Computed values

compound & space group & case & method & calculated electronic band gap [eV] & measured \\
\hline
Ba3ZrHf2O9 & Cmmm & - & DFT (PBE) & 3.36 & - \\
Ga4 S1 Se3 & No. 156 & - & GW (G0W0 from PBE) & 1.75 & - \\
Co (cobalt metal) & No. 225 & - & r2SCAN+rVV10 & 0.00 & band gap = 0 eV (A1, metallic, no gap) \\
tetragonal CsAuI3 & - & - & DFT (r2SCAN) & 0.79 & optical gap = 1.31 eV (distorted perovskite, optical reflectivity) \\
HfO2 & Pca21 & -0.8% uniaxial strain along [010] & DFT (PBEsol) & 4.34 & unstrained HfO2 (amorphous): band gap = 5.7 eV (electron energy loss spectroscopy) \\
Sn2Se3S & R-3m & - & hybrid DFT (HSE06) & 1.08 & - \\
orthorhombic tridymite (silicon(IV) oxide) & No. 20 & +2% biaxial strain in the (001) plane & RPBE & 5.40 & unstrained SiO2 (quartz, P3121): band gap = 9.0 eV (approximate) \\
Hf1 O6 Pb2 Zr1 & No. 123 & - & HSE06@PBE & 3.51 & - \\